Computed values

TiCoNiGa(1 1 0) surface in F-43m, 6.1 Å film by r2SCAN -> density of states within about 0.2 eV of the Fermi level 0.418 states/eV per atom, spin polarisation near the Fermi level -2.94 %, largest spin moment on one atom 1.074 μB
Ta2W, thin (110)-oriented layer, about 9 Å thick ({611} on the underlying cubic axes), with Mn for the outermost W by HSE06 -> density of states within about 0.2 eV of the Fermi level 0.640 states/eV per atom, spin polarisation near the Fermi level -2.07 %, largest spin moment on one atom 4.040 μB
Ru2IrO6, thin (0001)-oriented layer, about 8 Å thick ({111} on the underlying cubic axes) by PBEsol+SOC -> density of states within about 0.2 eV of the Fermi level 0.388 states/eV per atom
TaMo3Se8 in Pm, ultrathin sheet, 2 layers by LDA -> density of states within about 0.2 eV of the Fermi level 0.355 states/eV per atom
Ta2Mo(1 1 0) surface in I4/mmm, 11.3 Å film by r2SCAN+SOC -> density of states within about 0.2 eV of the Fermi level 0.823 states/eV per atom
LaYAgZn in P4mm by EV93 -> density of states within about 0.2 eV of the Fermi level 1.001 states/eV per atom, mean Fermi velocity 2.596 10⁵ m/s
ScAu3(0 0 1) surface in Pmmn, 10.0 Å film by LDA (VWN) -> density of states within about 0.2 eV of the Fermi level 0.464 states/eV per atom
Ag4CuZn5 in P4/mmm, (101) surface, 11.5 Å film by r2SCAN+SOC -> density of states within about 0.2 eV of the Fermi level 0.249 states/eV per atom